Relaxed structures from a DFT study of Al(C2H5)3 adsorbed on Al/Ir-terminated IrAl(110) precovered with 3.9 C2H5 per nm²

They can include metastable forms and reference structures, such as a clean host or a free molecule. Learned potentials proposed many of the starting structures, and made any amorphous part.

A slab (Al33C14H35Ir32), relaxed in rev-vdW-DF2 with the first 32 atoms held:
114
Lattice="10.4141 0 0 -3.4714 9.8185 0 0 0 25" pbc="T T F"
Ir 0.868 1.227 6
Al 3.471 1.227 6
Ir 6.075 1.227 6
Al 8.678 1.227 6
Al 0 3.682 6
Ir 2.603 3.682 6
Al 5.207 3.682 6
Ir 7.81 3.682 6
Ir -0.868 6.136 6
Al 1.736 6.136 6
Ir 4.339 6.136 6
Al 6.943 6.136 6
Al -1.736 8.591 6
Ir 0.868 8.591 6
Al 3.471 8.591 6
Ir 6.075 8.591 6
Al 0 0 8.126
Ir 2.603 0 8.126
Al 5.207 0 8.126
Ir 7.81 0 8.126
Ir -0.868 2.455 8.126
Al 1.736 2.455 8.126
Ir 4.339 2.455 8.126
Al 6.943 2.455 8.126
Al -1.736 4.909 8.126
Ir 0.868 4.909 8.126
Al 3.471 4.909 8.126
Ir 6.075 4.909 8.126
Ir -2.603 7.364 8.126
Al 0 7.364 8.126
Ir 2.603 7.364 8.126
Al 5.207 7.364 8.126
Ir 0.871 1.223 10.21
Ir 6.049 1.239 10.208
Ir 2.606 3.685 10.213
Ir 7.836 3.661 10.191
Ir 4.338 6.14 10.186
Ir -0.881 6.152 10.212
Ir 0.845 8.611 10.206
Ir 6.103 8.569 10.204
Al 3.48 1.238 10.333
Al 8.68 1.21 10.288
Al 0.003 3.676 10.3
Al 5.212 3.68 10.271
Al 1.733 6.149 10.279
Al 6.945 6.132 10.274
Al -1.736 8.591 10.344
Al 3.467 8.592 10.259
Ir 6.107 4.892 12.245
Ir 0.912 4.9 12.312
Ir 2.622 7.362 12.331
Ir 4.342 9.761 12.262
Ir 2.616 0.028 12.442
Al 1.74 2.436 12.406
Al 6.971 2.424 12.428
Ir 9.558 2.415 12.405
Ir 4.417 2.499 12.39
Al -1.71 4.878 12.404
Ir 7.8 7.283 12.436
Al 0.021 7.392 12.441
Al 6.951 9.789 12.446
Al 3.516 4.926 12.461
Al 5.198 7.331 12.486
Al 1.747 9.798 12.503
H 1.089 5.207 14.35
C 3.839 3.218 14.392
H 3.585 4.302 14.506
C 2.692 0.081 14.608
C 9.252 2.702 14.55
C 7.524 7.268 14.597
H 2.899 2.727 14.693
H 8.747 3.655 14.756
H 3.55 0.705 14.874
H -0.146 2.837 14.941
H 6.551 7.708 14.866
H -0.521 8.883 14.937
H 6.948 5.189 14.965
H 0.054 6.525 15.039
Al 2.576 7.189 15.021
H -2.132 7.958 14.975
H 0.551 0.065 15.136
H 7.448 1.575 15.065
H 1.781 9.668 15.098
H 8.918 0.612 15.155
H 1.312 1.656 15.23
H -1.729 5.525 15.173
C 0.972 5.936 15.241
H 4.975 6.061 15.209
C 8.515 1.62 15.33
H 5.82 3.519 15.259
C 7.676 5.938 15.316
C 1.488 0.583 15.39
C 4.908 2.936 15.448
H 5.19 1.875 15.469
C 2.241 8.995 15.844
C 4.199 6.383 15.927
H 3.236 9.429 16.042
H 8.569 1.823 16.417
H 3.862 5.449 16.415
H 7.531 6.061 16.406
H 1.65 0.44 16.476
H 4.54 3.206 16.455
C 0.819 5.144 16.534
H -0.114 4.557 16.599
H 5.207 8.234 16.575
H 1.661 4.447 16.679
C 4.823 7.291 16.998
H 0.412 8.546 16.981
C 1.407 8.997 17.131
H 0.821 5.835 17.394
H 4.713 0.194 17.536
H 5.664 6.807 17.525
H 4.086 7.572 17.767
H 1.901 8.416 17.927

A slab (Al33C14H35Ir32), relaxed in rev-vdW-DF2 with the first 32 atoms held:
114
Lattice="10.4141 0 0 -3.4714 9.8185 0 0 0 25" pbc="T T F"
Ir 0.868 1.227 6
Al 3.471 1.227 6
Ir 6.075 1.227 6
Al 8.678 1.227 6
Al 0 3.682 6
Ir 2.603 3.682 6
Al 5.207 3.682 6
Ir 7.81 3.682 6
Ir -0.868 6.136 6
Al 1.736 6.136 6
Ir 4.339 6.136 6
Al 6.943 6.136 6
Al -1.736 8.591 6
Ir 0.868 8.591 6
Al 3.471 8.591 6
Ir 6.075 8.591 6
Al 0 0 8.126
Ir 2.603 0 8.126
Al 5.207 0 8.126
Ir 7.81 0 8.126
Ir -0.868 2.455 8.126
Al 1.736 2.455 8.126
Ir 4.339 2.455 8.126
Al 6.943 2.455 8.126
Al -1.736 4.909 8.126
Ir 0.868 4.909 8.126
Al 3.471 4.909 8.126
Ir 6.075 4.909 8.126
Ir -2.603 7.364 8.126
Al 0 7.364 8.126
Ir 2.603 7.364 8.126
Al 5.207 7.364 8.126
Ir 0.876 1.221 10.213
Ir 6.049 1.242 10.198
Ir 2.624 3.667 10.217
Ir 7.844 3.661 10.196
Ir -0.878 6.147 10.218
Ir 4.336 6.141 10.188
Ir 0.851 8.608 10.199
Ir 6.088 8.577 10.204
Al 3.468 1.227 10.343
Al 8.681 1.219 10.291
Al 0.012 3.675 10.305
Al 5.211 3.684 10.273
Al 1.737 6.137 10.279
Al 6.947 6.132 10.272
Al -1.742 8.581 10.334
Al 3.468 8.596 10.252
Ir 6.091 4.898 12.245
Ir 0.916 4.896 12.317
Ir 2.612 7.378 12.32
Ir 4.328 9.78 12.257
Al 0.001 0 12.41
Ir -0.856 2.438 12.431
Al 6.971 2.43 12.416
Ir 4.392 2.496 12.429
Al -1.719 4.888 12.428
Ir 7.795 7.28 12.399
Al 0.016 7.38 12.431
Ir -0.894 9.806 12.441
Al 1.763 2.439 12.455
Al 3.505 4.939 12.479
Al 5.2 7.348 12.474
Al 1.731 9.796 12.461
H 0.997 5.242 14.367
C 7 7.619 14.431
H 5.89 7.667 14.542
C 4.695 2.447 14.577
C 9.501 2.556 14.612
C -0.656 9.527 14.59
H 7.309 8.635 14.718
H 6.867 2.563 14.821
H -1.029 8.524 14.834
H 0.413 9.5 14.842
H 4.608 1.41 14.916
H 0.108 2.796 14.944
H 8.899 3.436 14.896
H 6.029 4.127 14.925
H -0.086 6.6 14.863
H 3.825 2.975 14.99
H 4.866 5.917 14.968
Al 2.515 7.122 14.965
H 7.969 1.04 15.069
H 9.602 0.447 15.213
H 2.322 1.759 15.224
C 5.947 3.06 15.174
C 0.803 6.031 15.193
H 3.54 4.809 15.298
H 7.226 5.607 15.269
C 8.982 1.339 15.371
H 2.448 9.714 15.412
H 1.018 0.592 15.454
C 2.106 0.715 15.488
C 7.503 6.645 15.495
C 3.936 5.814 15.555
H -1.819 6.679 15.585
C 2.664 8.823 16.03
H 5.955 2.959 16.277
H 3.739 8.919 16.281
H 2.418 0.577 16.541
H 8.961 1.538 16.46
H -0.427 4.744 16.512
C 0.512 5.324 16.512
H 7.08 6.902 16.483
H 1.327 4.635 16.784
C 4.259 5.866 17.053
H 0.754 8.755 17.114
H 0.43 6.069 17.322
H 4.646 6.856 17.344
C 1.832 8.867 17.32
H 5.017 5.12 17.354
H 3.364 5.681 17.669
H 1.957 9.812 17.88
H 2.111 8.051 18.006

A slab (Al33C14H35Ir32), relaxed in rev-vdW-DF2 with the first 32 atoms held:
114
Lattice="10.4141 0 0 -3.4714 9.8185 0 0 0 25" pbc="T T F"
Ir 0.868 1.227 6
Al 3.471 1.227 6
Ir 6.075 1.227 6
Al 8.678 1.227 6
Al 0 3.682 6
Ir 2.603 3.682 6
Al 5.207 3.682 6
Ir 7.81 3.682 6
Ir -0.868 6.136 6
Al 1.736 6.136 6
Ir 4.339 6.136 6
Al 6.943 6.136 6
Al -1.736 8.591 6
Ir 0.868 8.591 6
Al 3.471 8.591 6
Ir 6.075 8.591 6
Al 0 0 8.126
Ir 2.603 0 8.126
Al 5.207 0 8.126
Ir 7.81 0 8.126
Ir -0.868 2.455 8.126
Al 1.736 2.455 8.126
Ir 4.339 2.455 8.126
Al 6.943 2.455 8.126
Al -1.736 4.909 8.126
Ir 0.868 4.909 8.126
Al 3.471 4.909 8.126
Ir 6.075 4.909 8.126
Ir -2.603 7.364 8.126
Al 0 7.364 8.126
Ir 2.603 7.364 8.126
Al 5.207 7.364 8.126
Ir 0.843 1.247 10.202
Ir 6.052 1.244 10.202
Ir 2.635 3.66 10.21
Ir 7.838 3.667 10.198
Ir -0.893 6.152 10.203
Ir 4.315 6.152 10.202
Ir 0.891 8.571 10.196
Ir 6.103 8.571 10.201
Al 3.466 1.224 10.295
Al 8.681 1.224 10.287
Al 0.008 3.686 10.296
Al 5.21 3.689 10.297
Al 1.733 6.125 10.294
Al 6.939 6.13 10.298
Al -1.733 8.596 10.292
Al 3.476 8.592 10.284
Ir 0.868 4.905 12.283
Ir 6.082 4.904 12.285
Ir -0.862 9.811 12.278
Ir 4.347 9.816 12.265
Ir 4.343 2.449 12.444
Ir 9.549 2.439 12.438
Al 6.953 2.466 12.41
Ir -2.6 7.362 12.441
Al 0.002 7.355 12.444
Ir 2.609 7.364 12.426
Al 5.209 7.352 12.441
Al -3.462 9.814 12.443
Al 1.733 9.803 12.415
Al 1.735 2.451 12.456
Al -1.732 4.905 12.453
Al 3.479 4.906 12.461
C 4.553 2.288 14.618
C 9.429 2.479 14.621
C 2.604 7.337 14.605
C 7.811 7.318 14.626
H 6.447 1.169 14.766
H 4.982 0.169 14.923
H 8.366 2.499 14.911
H -0.561 3.438 14.949
H 2.348 6.317 14.918
H 7.418 6.339 14.934
H 1.76 7.96 14.939
H 3.518 2.17 14.982
H 4.936 3.267 14.953
H 7.067 8.06 14.958
H 4.156 8.824 15.04
H 9.654 0.36 15.121
H 0.774 1.263 15.14
H -0.501 6.862 15.067
H 4.735 7.14 15.091
H -0.897 8.604 15.109
C 5.417 1.156 15.168
C -1.284 7.596 15.341
C 3.872 7.796 15.32
C -0.304 1.335 15.368
H 1.654 3.773 15.469
H 6.769 4.061 15.93
H 5.521 1.173 16.267
H 3.551 5.198 16.334
H 0.975 5.15 16.35
H -1.41 7.527 16.439
H 3.736 7.766 16.418
H -0.398 1.47 16.462
C 1.596 4.243 16.467
H 2.653 0.926 16.999
C 6.722 4.379 16.987
C 2.994 4.54 17.025
H 6.181 5.339 17.002
H 1.033 3.549 17.112
H 7.76 4.585 17.3
Al 4.12 2.975 17.458
H 1.315 9.562 17.767
C 3.204 1.268 17.897
H 6.622 2.393 17.885
C 6.031 3.326 17.873
H 2.906 5.134 17.957
C 4.025 0.106 18.477
H 2.401 1.541 18.611
H -0.074 9.056 18.738
H 6.048 3.678 18.925
H 4.562 0.403 19.392

A slab (Al33C14H35Ir32), relaxed in rev-vdW-DF2 with the first 32 atoms held:
114
Lattice="10.4141 0 0 -3.4714 9.8185 0 0 0 25" pbc="T T F"
Ir 0.868 1.227 6
Al 3.471 1.227 6
Ir 6.075 1.227 6
Al 8.678 1.227 6
Al 0 3.682 6
Ir 2.603 3.682 6
Al 5.207 3.682 6
Ir 7.81 3.682 6
Ir -0.868 6.136 6
Al 1.736 6.136 6
Ir 4.339 6.136 6
Al 6.943 6.136 6
Al -1.736 8.591 6
Ir 0.868 8.591 6
Al 3.471 8.591 6
Ir 6.075 8.591 6
Al 0 0 8.126
Ir 2.603 0 8.126
Al 5.207 0 8.126
Ir 7.81 0 8.126
Ir -0.868 2.455 8.126
Al 1.736 2.455 8.126
Ir 4.339 2.455 8.126
Al 6.943 2.455 8.126
Al -1.736 4.909 8.126
Ir 0.868 4.909 8.126
Al 3.471 4.909 8.126
Ir 6.075 4.909 8.126
Ir -2.603 7.364 8.126
Al 0 7.364 8.126
Ir 2.603 7.364 8.126
Al 5.207 7.364 8.126
Ir 0.861 1.227 10.21
Ir 6.073 1.235 10.193
Ir 2.582 3.707 10.2
Ir 7.816 3.681 10.226
Ir -0.852 6.122 10.213
Ir 4.35 6.139 10.221
Ir 0.846 8.603 10.208
Ir 6.094 8.568 10.199
Al 3.457 1.226 10.28
Al 8.685 1.218 10.266
Al -0.001 3.677 10.332
Al 5.213 3.695 10.285
Al 6.946 6.117 10.308
Al 1.737 6.158 10.32
Al -1.732 8.585 10.313
Al 3.469 8.593 10.262
Ir 4.361 9.808 12.245
Ir 4.325 2.453 12.259
Al 5.186 0.003 12.407
Al 6.988 2.418 12.413
Ir 9.554 2.387 12.429
Al 1.74 2.454 12.394
Al -1.703 4.874 12.446
Ir 0.905 4.931 12.434
Al 3.466 4.962 12.397
Ir 7.784 7.284 12.37
Al -0.018 7.361 12.45
Ir 2.655 7.429 12.386
Ir -0.846 9.806 12.423
Al 6.95 9.757 12.427
Ir 6.053 4.787 12.533
Al 5.211 7.34 12.471
H 4.61 3.458 14.429
C 2.148 0.287 14.547
C 2.237 7.891 14.485
C -0.68 2.346 14.6
C 5.539 4.058 14.555
C 0.934 5.03 14.587
H 1.362 1.044 14.65
Al 7.111 6.451 14.661
H 1.157 7.9 14.71
H 5.83 0.246 14.806
H 0.363 2.596 14.826
H 3.913 9.217 14.821
H 6.737 2.249 14.859
H 9.147 3.21 14.928
H 0.059 4.475 14.914
H 0.763 6.064 14.894
H -1.785 9.161 14.865
H 2.638 7.001 14.986
H 4.634 7.147 15.02
H 2.342 3.43 15.119
H 3.07 5.045 15.08
C 2.859 9.129 15.11
H 9.861 0.236 15.168
H 3.831 1.533 15.206
H 5.2 4.918 15.153
C 2.147 4.495 15.332
H 8.264 0.957 15.409
C 6.48 3.188 15.38
C 3.251 0.656 15.531
C 9.338 1.159 15.453
H 7.421 3.681 15.64
C 5.549 7.258 15.63
H 5.73 8.343 15.662
H 0.48 9.649 15.694
H -1.323 5.11 15.894
H -0.63 7.548 15.998
C -2.061 5.887 16.129
H 2.806 9.095 16.216
H 5.987 2.893 16.325
H 2.009 4.59 16.427
H 2.802 0.896 16.514
H 9.593 1.358 16.512
C -1.338 7.109 16.718
H 7.694 5.452 16.903
H -2.041 7.911 17.002
H 5.067 5.697 17.119
C 5.253 6.782 17.062
H 4.364 7.282 17.485
H -0.759 6.854 17.623
H 6.095 6.997 17.738
